Compound & Symmetry & Case & Theory & Remark & Result \\
\hline
B2 nickel monoaluminide & #221 & (110) facet, t$_{film}$ = 12.3 Å & revPBE & - & DOS within ~0.2 eV of E$_F$ 0.490 states/eV per atom \\
PtCu & #166 & (10-11) facet, t$_{film}$ = 9.2 Å & r2SCAN & - & DOS within ~0.2 eV of E$_F$ 0.676 states/eV per atom \\
NaIn & #221 & (110) facet, t$_{film}$ = 8.0 Å & LDA & - & DOS within ~0.2 eV of E$_F$ 0.665 states/eV per atom \\
RuNiAl$_2$ & #123 & - & vdW-DF-cx & - & DOS within ~0.2 eV of E$_F$ 0.350 states/eV per atom; mean Fermi speed 5.293 10⁵ m/s \\
ferrite (iron) & - & (111) facet, t$_{film}$ = 6.5 Å & LDA & - & DOS within ~0.2 eV of E$_F$ 1.203 states/eV per atom; spin polarization around the Fermi energy -18.44 %; largest local spin magnetic moment μ$_{spin}$ 2.993 μ_B \\
thallium & #194 & (0001) facet, t$_{film}$ = 5.6 Å & r2SCAN & - & DOS within ~0.2 eV of E$_F$ 0.909 states/eV per atom \\
nickel selenide & #129 & atomically thin sheet, 2-layer-thick film & LDA & - & DOS within ~0.2 eV of E$_F$ 1.246 states/eV per atom \\
Fe$_2$CoNi & #123 & (110) facet, t$_{film}$ = 4.1 Å & PBE & - & DOS within ~0.2 eV of E$_F$ 0.715 states/eV per atom; spin polarization around the Fermi energy -58.37 %; largest local spin magnetic moment μ$_{spin}$ 2.954 μ_B \\
B20 manganese monosilicide & - & (001) facet, t$_{film}$ = 4.5 Å & BLYP & - & DOS within ~0.2 eV of E$_F$ 0.644 states/eV per atom; spin polarization around the Fermi energy -24.81 %; largest local spin magnetic moment μ$_{spin}$ 2.879 μ_B \\
PtPdGeSi & #31 & (100) facet, t$_{film}$ = 5.4 Å & PBE & - & DOS within ~0.2 eV of E$_F$ 0.478 states/eV per atom \\
1T-nickel ditelluride & - & (10-10) facet, t$_{film}$ = 13.3 Å & PBEsol & doubtful & DOS within ~0.2 eV of E$_F$ 0.574 states/eV per atom \\
Hf$_2$TiSe$_3$Te$_3$ & #8 & atomically thin sheet, number of layers: 1 & r2SCAN & - & DOS within ~0.2 eV of E$_F$ 0.203 states/eV per atom \\
ditungsten boride & #140 & - & PBE & - & DOS within ~0.2 eV of E$_F$ 0.581 states/eV per atom \\
lanthanum aluminum germanide & #109 & (110) facet, t$_{film}$ = 4.5 Å & PBE & - & DOS within ~0.2 eV of E$_F$ 0.303 states/eV per atom \\
TaWGe$_2$Si$_2$ & #38 & - & PBE & - & DOS within ~0.2 eV of E$_F$ 0.256 states/eV per atom \\
cobalt disilicide & - & (110) surface slab, approx. thickness 11 Å, Cu instead of the outermost Si & RPBE & - & DOS within ~0.2 eV of E$_F$ 0.562 states/eV per atom; spin polarization around the Fermi energy -2.50 %; largest local spin magnetic moment μ$_{spin}$ 0.360 μ_B \\